[HSE06, on the structure from r²SCAN] cesium hexafluorotantalate (CsTaF₆) in R3̄: electronic permittivity in HSE06 = 2.09
[HSE06, on the structure from r²SCAN] ThZr(CN₂)N₂ in R3m: electronic permittivity in HSE06 = 5.33